Computed values

Compound	Space group	System	Method	Remark	Result
interstitial Na atom in organosilicate glass (SiCOH) with 25% CH2 bridges	-	net charge +1, mean of the cells	DFT-r2SCAN	the glass is a bond-switching model	Bader charge of Na at the transition state of migration 0.92 e; M_tot at the migration TS 0 μB; nearest-neighbour distance of Na at the migration saddle point 2.35 Å; strain energy of the amorphous host at the migration saddle point 0.43 eV
interstitial Na in amorphous Ga2O3	-	net charge +1, mean of the cells	DFT-r2SCAN	a learned potential made the glass	Bader charge of Na at the transition state of migration 0.86 e; M_tot at the migration TS 0 μB; nearest-neighbour distance of Na at the migration saddle point 2.06 Å; strain energy of the amorphous host at the migration saddle point 1.85 eV
one Na atom on free-standing monolayer 1H-NbS2 with two S vacancies, one in each face and as close as they can be	-	where it lands	rev-vdW-DF2	-	Bader effective charge of Na, positive for electron loss 0.88 e; site-projected moment of Na (Hirshfeld scheme) 0.00 μB; total magnetization 0 μB; shortest Na–S interatomic distance 2.84 Å; shortest Na–Nb interatomic distance 3.50 Å
an extra Na atom in amorphous W2N	-	relaxed from the largest voids, mean over sites	DFT-r2SCAN	a learned potential made the glass	Bader charge of Na at its equilibrium site 0.81 e; Bader volume of Na at its equilibrium site 6.5 Å3; magnetic moment of Na at rest (not at a saddle point) 0.0 μB; distance from Na to its nearest neighbor at rest 2.19 Å
extra Na atom in ordinary-density amorphous SiO2 built by bond switching	-	net charge +1, mean of the cells	DFT-r2SCAN	the glass is a bond-switching model	Bader charge of Na at the transition state of migration 0.94 e; M_tot at the migration TS 0 μB; nearest-neighbour distance of Na at the migration saddle point 2.49 Å; strain energy of the amorphous host at the migration saddle point 0.35 eV
an extra Na atom in amorphous Ti42Si8N50	-	relaxed from the largest voids, mean over sites	DFT-r2SCAN	a learned potential made the glass	Bader partial charge of sodium at the transition state of the lowest-activation-energy hop 0.82 e; volume of the Bader basin of Na at the easiest hop's saddle 7.6 Å3; magnetic moment of Na at the saddle point of the lowest-barrier hop 0.0 μB; first-neighbor distance of Na at the saddle of the hop with the lowest activation energy 2.20 Å
InAs	F-43m	interstitial Na at the antiphase boundary on (110), after sliding sideways from the ideal structure, charge +1	DFT-r2SCAN	-	Bader charge of Na at the lowest-energy site in the fault 0.81 e; nearest-neighbour distance of Na at the lowest-energy site in the fault 2.839 Å; Bader charge on Na in the bulk-like region far from the fault 0.80 e; d_NN(Na) far from the fault 2.707 Å
interstitial Na in amorphous ZrO2	-	net charge +1, mean of the cells	DFT-r2SCAN	a learned potential made the glass	Bader charge of Na at the transition state of migration 0.84 e; M_tot at the migration TS 0 μB; nearest-neighbour distance of Na at the migration saddle point 2.03 Å; strain energy of the amorphous host at the migration saddle point 1.95 eV
interstitial Na in amorphous Si4O5N2	-	net charge +1, mean of the cells	DFT-r2SCAN	a learned potential made the glass	Bader charge of Na at the transition state of migration 0.92 e; M_tot at the migration TS 0 μB; nearest-neighbour distance of Na at the migration saddle point 2.38 Å; strain energy of the amorphous host at the migration saddle point 0.41 eV
an extra Na atom in porous organosilicate glass (SiCOH) with two methyl groups to three Si	-	charge +1, mean over cells	DFT-r2SCAN	the glass is a bond-switching model; a saddle is unconfirmed	Bader charge of Na at the transition state of migration 0.93 e; M_tot at the migration TS 0 μB; nearest-neighbour distance of Na at the migration saddle point 2.32 Å; strain energy of the amorphous host at the migration saddle point 0.47 eV
one Na atom on free-standing monolayer 1H-MoS2 with a vacancy of one Mo and all its six S neighbours	-	where it lands	r2SCAN+rVV10	-	Bader effective charge of Na, positive for electron loss 0.86 e; site-projected moment of Na (Hirshfeld scheme) 0.04 μB; total magnetization 5 μB; shortest Na–Mo interatomic distance 3.53 Å
interstitial Na atom in amorphous hydrogenated silicon carbonitride, a-SiCN:H, containing 39 at.% H	-	q = +1, average of the lowest-energy sites of the cells	DFT-r2SCAN	the glass is a bond-switching model	Bader effective charge of Na, positive for electron loss 0.90 e; total magnetization 0 μB
ZnSe	F-43m	Na on Zn's site at the intrinsic stacking fault on (111), charge -1	DFT-r2SCAN	-	Bader charge on Na at the site closest to the fault plane 0.82 e; nearest-neighbour distance of Na at the site closest to the fault plane 2.672 Å; Bader charge on Na in the bulk-like region far from the fault 0.82 e; d_NN(Na) far from the fault 2.664 Å
CdS	P6_3mc, #186	sodium interstitial at the I_2 intrinsic stacking fault on the (0001) plane, defect charge of +1	DFT-r2SCAN	-	Bader charge of Na at the lowest-energy site in the fault 0.82 e; nearest-neighbour distance of Na at the lowest-energy site in the fault 2.572 Å; Bader charge on Na in the bulk-like region far from the fault 0.84 e; d_NN(Na) far from the fault 2.754 Å
interstitial Na in amorphous Ta3N5	-	net charge +1, mean of the cells	DFT-r2SCAN	a learned potential made the glass	Bader charge of Na at the transition state of migration 0.81 e; M_tot at the migration TS 0 μB; nearest-neighbour distance of Na at the migration saddle point 2.05 Å; strain energy of the amorphous host at the migration saddle point 1.50 eV
Na atom inserted into amorphous SiOCN containing 11% H	-	net charge +1, mean of the cells	DFT-r2SCAN	the glass is a bond-switching model	Bader charge of Na at the transition state of migration 0.92 e; M_tot at the migration TS 0 μB; nearest-neighbour distance of Na at the migration saddle point 2.26 Å; strain energy of the amorphous host at the migration saddle point 0.38 eV
one Na atom on suspended graphene containing a single C vacancy	-	relaxed adsorption geometry	r2SCAN+rVV10	-	Bader effective charge of Na, positive for electron loss 0.89 e; site-projected moment of Na (Hirshfeld scheme) 0.01 μB; total magnetization 1 μB; shortest Na–C interatomic distance 2.48 Å
interstitial Na in amorphous Ti42C17N41	-	inserted into the largest voids, then relaxed, average over sites	DFT-r2SCAN	a learned potential made the glass	Bader partial charge of sodium at the transition state of the lowest-activation-energy hop 0.82 e; volume of the Bader basin of Na at the easiest hop's saddle 7.5 Å3; magnetic moment of Na at the saddle point of the lowest-barrier hop 0.0 μB; first-neighbor distance of Na at the saddle of the hop with the lowest activation energy 2.15 Å
Na adatom on a free-standing 1H-WSe2 monolayer with two neighbouring V_Se2 column vacancies, top and bottom Se missing in each	-	relaxed adsorption geometry	r2SCAN+rVV10	-	Bader effective charge of Na, positive for electron loss 0.88 e; site-projected moment of Na (Hirshfeld scheme) 0.00 μB; total magnetization 1 μB; shortest Na–W interatomic distance 3.23 Å
Ta	Im-3m, #229	vacancy-mediated migration of Na, replacing tantalum, with a tantalum-site vacancy as its partner	DFT-r2SCAN	-	net atomic charge of Na from Bader analysis, lowest-energy state 0.71 e; Na magnetic moment in the lowest-energy configuration 0.0 μB; relaxation volume in the lowest-energy state -3.9 Å3; shortest Na-Ta distance in the lowest-energy state 2.89 Å
wurtzite ZnO	P63mc	Na on Zn's site next to a vacancy of O, charge +1, atom: Na with 3 O at 2.15 to 2.18 Å, part of the defect	DFT-r2SCAN	-	ground-state partial charge on sodium from Bader analysis 0.85 e
HfN	Fm-3m	Na migration by the vacancy mechanism, on Hf's site, paired with a vacancy of Hf	DFT-r2SCAN	-	Bader atomic charge of sodium in the transition-state configuration 0.81 e; m_Na at the TS 0.0 μB; relaxation volume at the saddle point 3.5 Å3; minimum Na-N distance at the transition state 2.20 Å; minimum Na-Hf distance at the transition state 2.52 Å
Na atom inserted into amorphous SiBCN containing 8% H	-	q = +1, average of the lowest-energy sites of the cells	DFT-r2SCAN	the glass is a bond-switching model; the guest binds to a flaw of the glass in some cells	Bader effective charge of Na, positive for electron loss 0.89 e; total magnetization 0 μB
interstitial Na in amorphous Zr2Al2O7	-	q = +1, average of the lowest-energy sites of the cells	DFT-r2SCAN	a learned potential made the glass	Bader effective charge of Na, positive for electron loss 0.86 e; total magnetization 0 μB